DFT results

* ordered LaPd₂As₁.₅P₀.₅ (P4̄m2, #115), neutral As_Pd (site 2 of 3), 40-atom cell, chemical potentials of the pure elements: OFR2 (remark: doubtful: it includes the strain energy of another functional's geometry) formation energy 1.54 eV
* ordered Sn₀.₂₅Ge₀.₇₅O₂ (P2/m, #10), neutral v_O (site 3 of 4), 48-atom cell, chemical potentials of the pure elements: r2SCAN+D3(BJ) formation energy 5.32 eV
* Ta4CuTe4Se4 (F-43m), neutral Se vacancy, 52-atom cell, from the pure elements: PET-MAD-S 1.6 (machine-learned potential) formation energy 3.71 eV
* Ni9Sn2Sb (I4/mmm), neutral Ni vacancy (site 2 of 4), 48-atom cell, from the pure elements: DFT-r2SCAN formation energy 0.51 eV
* Nb₂WSi₆ (C222, #21), neutral v_W, 36-atom cell, chemical potentials of the pure elements: PET-MAD-S 1.6 (machine-learned potential) formation energy 2.96 eV
* Sn7Ge9 (P1), neutral Ge-on-Sn antisite (site 4 of 7), 32-atom cell, Sn-rich: DFT (LDA) (remark: doubtful: it includes the strain energy of another functional's geometry) formation energy 0.00 eV
* Sr₃Pd₄Sb₄ (Pmmm, #47), neutral v_Sr (12-fold site), 33-atom cell, chemical potentials of the pure elements: rev-vdW-DF2 (remark: doubtful: it includes the strain energy of another functional's geometry) formation energy 3.64 eV
* Ti₁₀VSb₅ (C2, #5), neutral Va_Ti (15-fold site), 32-atom cell, chemical potentials of the pure elements: DFT-HSE06 (remark: doubtful: it includes the strain energy of another functional's geometry) formation energy 2.15 eV
* YPd7Si2 (I4/mmm), neutral Si vacancy, 30-atom cell, from the pure elements: DFT-PBEsol formation energy 3.10 eV
* Cu₂Sb₂Se₅, neutral Se_Cu in a sheet, 36-atom cell, chemical potentials of the pure elements: DFT-HSE06 (remark: doubtful: it includes the strain energy of another functional's geometry) formation energy 0.38 eV
* Nb7Ir6 (R-3m), neutral Ir vacancy, 52-atom cell, Ir-rich: DFT-PBEsol formation energy 2.86 eV
* Na₂Ti₆O₁₃ (C2/m, #12), neutral v_O (site 1 of 7), 42-atom cell, chemical potentials of the pure elements: vdW-DF2 (remark: doubtful: it includes the strain energy of another functional's geometry) formation energy 6.10 eV
* YAlO₂S (P4mm, #99), neutral v_O, 40-atom cell, chemical potentials of the pure elements: DFT-HSE06 formation energy 6.29 eV
* HfRh₃Ge₂ (P6₃/mmc, #194), neutral Rhᵢ, 36-atom cell, chemical potentials of the pure elements: DFT-r2SCAN formation energy 1.87 eV
* ordered Cd₀.₅Zn₀.₅S₀.₇₅Se₀.₂₅ (Fmm2, #42), neutral Sᵢ, 32-atom cell, chemical potentials of the pure elements: MS-B86bl (remark: doubtful: it includes the strain energy of another functional's geometry) formation energy 1.73 eV
* Ca₂Nb₃O₈ (C2/m, #12), neutral v_Nb (site 2 of 2), 26-atom cell, chemical potentials of the pure elements: AM05 (remark: doubtful: it includes the strain energy of another functional's geometry) formation energy 0.59 eV
* Ca₅P₃H (P6₃/mcm, #193), neutral v_Ca (14-fold site), 36-atom cell, chemical potentials of the pure elements: DFT (LDA) (remark: doubtful: it includes the strain energy of another functional's geometry) formation energy 3.72 eV
* Sc₂Pt₂In (P4/mbm, #127), neutral In_Sc, 30-atom cell, chemical potentials of the pure elements: DFT-r2SCAN formation energy 1.71 eV
* Y6Al2N (Fm-3m), neutral Al vacancy, 36-atom cell, from the pure elements: r2SCAN+D3(BJ) formation energy 3.51 eV
* Mg₃CuAl₃Ge₂ (P31m, #157), neutral Mgᵢ, 27-atom cell, chemical potentials of the pure elements: PBEsol+D3(BJ) (remark: doubtful: it includes the strain energy of another functional's geometry) formation energy 2.08 eV
* Ca₂RhPt₃Ga₄ (P4̄m2, #115), neutral v_Pt (4-fold site), 30-atom cell, chemical potentials of the pure elements: PET-MAD-S 1.6 (machine-learned potential) formation energy 2.06 eV
* Sc3SiSe2 (C2/c), neutral Sc vacancy (site 2 of 2), 36-atom cell, from the pure elements: DFT-HSE06 (remark: doubtful: it includes the strain energy of another functional's geometry) formation energy 2.70 eV
* Ba4CaAl5Sn (P-6m2), neutral Ba vacancy (14-fold site), 33-atom cell, from the pure elements: r2SCAN+SOC (remark: doubtful: it includes the strain energy of another functional's geometry) formation energy 1.75 eV
* Co₅PdNi₆ (Cmmm, #65), neutral v_Co (site 1 of 3), 36-atom cell, chemical potentials of the pure elements: PET-OMat-S (machine-learned potential) formation energy 1.62 eV
* Co₇Ga (Fm3̄m, #225), neutral v_Co (next to 10 Co and 2 Ga), supercell of 32 atoms, under gallium-rich conditions: PET-OMat-S (machine-learned potential) formation energy 1.34 eV
* YAg7Al5 (C2), neutral Al-on-Ag antisite (next to 5 Ag, 5 Al and 2 Y), 26-atom cell, from the pure elements: DFT-HSE06 (remark: doubtful: it includes the strain energy of another functional's geometry) formation energy 0.21 eV
* ordered Li₃As₀.₅Sb₀.₅ (P6̄m2, #187), neutral v_Li (next to 3 Sb), 24-atom cell, chemical potentials of the pure elements: DFT-r2SCAN (remark: doubtful: it includes the strain energy of another functional's geometry) formation energy 1.61 eV
* Hf₂Ta₂C₃ (R3m, #160), neutral Ta_Hf (3-fold site), 28-atom cell, chemical potentials of the pure elements: DFT-HSE06 (remark: doubtful: it includes the strain energy of another functional's geometry) formation energy 0.27 eV
* Nb₁₄WRh (Cmmm, #65), neutral Cᵢ, 32-atom cell, chemical potentials of the pure elements: DFT-PBEsol formation energy -0.40 eV
* La₂PdCu₃As₄ (P4̄m2, #115), neutral Pd_Cu (5-fold site), 30-atom cell, chemical potentials of the pure elements: DFT-r2SCAN formation energy -0.58 eV
* TiMnFe₂Ir₂Al₂ (P4̄m2, #115), neutral Ir_Fe, 32-atom cell, chemical potentials of the pure elements: DFT-PBEsol formation energy -0.59 eV
* Ga8AsSb7 (Amm2), neutral Sb vacancy (site 2 of 4), 32-atom cell, from the pure elements: DFT-r2SCAN formation energy 3.11 eV